At the r2SCAN level, BaPd₈As₄ (I4/m) shows a minimum Pd–As interatomic distance of 2.37 Å and a minimum Ba–As interatomic distance of 3.62 Å.
According to r2SCAN+rVV10, TlAlS₂ (C2/c) has an avg. Bader vol. (Tl) of 29.5 Å³, an avg. Bader vol. (Al) of 5.1 Å³ and an avg. Bader vol. (S) of 31.7 Å³.